DFT results

Compound; Symmetry; Method; Result
Sr₂Ni₁₇; R3̄m, no. 166; r2SCAN meta-GGA; "first-neighbor distance r(Ni–Ni) 2.33 Å; closest Sr–Ni contact distance 2.99 Å"
BaLa2P; R-3m; r²SCAN+rVV10; "closest La–P contact distance 2.93 Å; first-neighbor distance r(Ba–Ba) 4.17 Å"
Ca₃AuZn; C2/m, no. 12; r2SCAN meta-GGA; "first-neighbor distance r(Zn–Zn) 2.52 Å; closest Ca–Au contact distance 3.06 Å; closest Ca–Zn contact distance 3.06 Å"
Zn₂(SO₃)(SO₄); P1̄, no. 2; r2SCAN meta-GGA; "closest S–O contact distance 1.43 Å; closest Zn–O contact distance 1.96 Å"
Pt4Cu5Ge; P-1; r2SCAN meta-GGA; "closest Pt–Ge contact distance 2.50 Å; first-neighbor distance r(Cu–Cu) 2.57 Å"
K₂NaBiSb₂; Ibam, no. 72; r²SCAN+rVV10; "closest Bi–Sb contact distance 3.11 Å; closest Na–Sb contact distance 3.20 Å; closest K–Sb contact distance 3.57 Å"
γ-Cu₃Sn; Fm3̄m, no. 225; r2SCAN meta-GGA; "first-neighbor distance r(Cu–Cu) 2.63 Å; closest Cu–Sn contact distance 2.63 Å"
CsK(SH)₂; Pm, no. 6; r²SCAN+rVV10; "closest H–S contact distance 1.35 Å; closest K–S contact distance 3.38 Å; closest Cs–S contact distance 3.39 Å"
Sr4RhPd; C2/c; r2SCAN meta-GGA; "closest Sr–Rh contact distance 3.01 Å; closest Sr–Pd contact distance 3.18 Å"
LiTl2YCl6; P21/c; r²SCAN+rVV10; "closest Li–Cl contact distance 2.55 Å; closest Y–Cl contact distance 2.62 Å; closest Tl–Cl contact distance 3.21 Å"
Zr2MoO4(PO4)2; Pbcn; r2SCAN meta-GGA; "closest P–O contact distance 1.53 Å; closest Mo–O contact distance 1.76 Å; closest Zr–O contact distance 2.03 Å"
BaMgBiI; R3̄m, no. 166; r²SCAN+rVV10; "closest Mg–Bi contact distance 2.95 Å; closest Ba–I contact distance 3.41 Å"